Calculated properties

zircon lutetium orthovanadate by hybrid DFT (HSE06) → calculated energy gap 4.5 eV; vs experiment: band gap = 3.8 eV (single crystal)
IrNi5 [Cmmm, no. 65], -2.25% isotropic strain within the (010) plane by PBEsol+DMFT → calculated energy gap 0.0 eV